Computed values

According to PET-MAD-S 1.6+D3(BJ) (machine-learned potential), Al₄GaInAs₆ (space group No. 21) (-1.2% biaxial strain in the (001) plane) has a volume of 23 A^3/atom. At the PBEsol+D3 level, Be₂Li₂CTe (space group No. 99) (at 10 GPa) shows a density of states within about 0.2 eV of the Fermi energy of 0.149 states/eV per atom.